DFT results

HSE06 on r²SCAN geometries run on glassy InGaZnO₄, O atom (bonded to 3 In; 3.41 Å from the defect) at interstitial H (charge -1; as H on metal; nearest metals In at 1.8 Å, In at 1.9 Å, Ga at 3.1 Å, Ga at 3.2 Å and Zn at 3.4 Å) (remark: such values missed their lab check; a learned potential made the glass; usually not the lowest form at this charge; includes a lasting rearrangement of the glass) finished: ¹⁷O QCC (C_Q) = 6.55 MHz